DFT results

Compound	Symmetry	System	Method	Remark	Result
freestanding (110)-oriented cubic fluorite CeO$_{2}$ (Fm-3m) film 8 cation layers thick	-	with 1 H2O taken up on each face per 42 Å² cell	one-shot HSE06 on r2SCAN+rVV10 orbitals and geometries	this method missed its lab check; sensitive to the arrangement of H; the k-mesh can miss a band edge	ionization energy from the bulk VBM at the surface with the higher vacuum level 6.93 eV; IP (bulk VBM, lower-vacuum-level side) 6.88 eV
gaseous Fe(CO)2	-	name: dicarbonyliron	ωB97M-V without VV10//ωB97X-D3(BJ)	-	μ 0.01 D
an extra Cu atom in amorphous TaC	-	relaxed from the largest voids, mean over sites	DFT (r2SCAN)	this method missed its lab check; a learned potential made the glass; other atoms move most in some hops; the glass settled further at some sites; single hops understate the barrier to diffusion	lowest barrier for a single hop 1.28 eV; E$_{sol}$ at the saddle point of the easiest hop, referenced to bulk Cu 1.25 eV
H_i in a-In-Ga-O (In:Ga = 1:5)	-	mean over sites	HISS	a learned potential made the glass; not checked against measurements	E$_{CBM}$ − ε(+1/-1) (hydride only for q = -1) -0.16 eV
Ge dangling bond with two Ge and one O back bonds near the Ge(001)/Al$_{2}$O$_{3}$ interface	-	0.2 Å into the Ge from interface 2, the lower (001) face of Ge against Al2O3	DFT (r2SCAN)	one site in one model; the same calculation in HSE06 failed its lab check on Si and SiC	thermodynamic transition level ε(+1/-1) relative to the Ge valence band maximum 0.00 eV
otherwise H-covered Si(001) with a (2×1) reconstruction	-	reaction SiCl4(g) → SiCl3* + Cl* (dissociative adsorption) at the two atoms of one dimer (bare Si and bare Si), 2.36 nm² cell	rev-vdW-DF2//r2SCAN+rVV10	r2SCAN+rVV10 missed its lab check on barriers	activation barrier relative to the adsorbed state 0.31 eV; E$_{TS}$ relative to separated reactants -0.07 eV; energy barrier of the reverse step 2.40 eV; max(E$_{j}$ − E$_{i}$) over all states i and later states j of the reaction path 0.31 eV
dissociation step *Al(CH$_{3}$)Cl → *AlCl + *CH$_{3}$ on the (111) facet of Mo	-	-	r2SCAN+rVV10//rev-vdW-DF2	the same calculation in rev-vdW-DF2 missed its lab check	activation energy from the adsorbed reactant 0.53 eV
amorphous InGaZnO_x (In/Ga/Zn molar ratio 2/1/2)	-	O atom (bonded to 2 In, 1 Ga and 1 Zn; 3.16 Å from the defect) at an O vacancy (charge 0; the missing O was bonded to 1 In and 3 Zn; nearest metals Zn at 1.5 Å, Zn at 1.6 Å, In at 2.0 Å, Zn at 3.1 Å and Ga at 3.6 Å)	DFT (r2SCAN)	not checked against measurements; a learned potential made the glass; with the core hole its sign may differ	initial-state O 1s core-level shift (CLS) from the mean O binding energy in the defect-free film 0.34 eV; change in the atom's initial-state O 1s binding energy on introducing the defect -0.08 eV
(111)-oriented polar orthorhombic Hf$_{0.5}$Zr$_{0.5}$O$_{2}$ (space group Pca2_1) between short-circuited (0001)-oriented ruthenium electrodes	-	6 cation planes thick, ordered alloy, hcp Ru strained to fit the film, abrupt single-domain model, polarization counted from cubic fluorite, with W in place of all the outermost cations and 1 O added for each outermost cation at its top interface, at the bottom electrode	r2SCAN+rVV10	this method missed its lab check; includes any change in the interface's bonding	change in electron Schottky barrier height on polarization reversal (P away from minus toward the electrode) -0.22 eV; electron barrier change ΔΦ$_{n}$ upon switching, scaled to the thick-film limit (polarization away from the electrode minus toward it) -0.23 eV; λ$_{eff}$ of the electrode/film interface -0.032 Å
monoclinic hafnium(IV) oxide	-	(N$_\text{O}$ + H$_\text{i}$) complex, on the O site with 3 Hf neighbours at a mean 2.08 Å, net spin 1 μB at charge +1 and 0 μB at charge 0	HISS	one charge is never the lowest (negative U); the host also self-traps holes; such values missed their lab check	E$_{em}$^vert (h⁺ capture, initial q = 0) 0.38 eV; vertical optical transition energy for hole ionization at q = +1 3.22 eV
clean Ge-terminated Si(001)-(2×1)	-	reaction SiH4(g) → SiH3* + H* (dissociative adsorption) at the two atoms of one dimer (bare Ge and bare Ge), 2.36 nm² cell	transition-state theory on HSE06-D3(BJ)//r2SCAN+rVV10	r2SCAN+rVV10 missed its lab check on barriers	log₁₀ of the first-order rate constant for reaction from the adsorbed state, in s⁻¹, at 800 °C 9.2; log₁₀ of the first-order rate constant for reaction from the adsorbed state, in s⁻¹, at 1000 °C 9.6
Si2N2O	Cmc21	P on Si's site next to interstitial H, charge 0, C1 symmetry, local vibrational mode: the 2nd highest of 4, a bend or wag of H across its bond to P	DFT (r2SCAN)	-	harmonic wavenumber shift Δν for ¹⁸O-for-¹⁶O substitution at one oxygen atom 1.61 Å from the defect's phosphorus -2.5 cm-1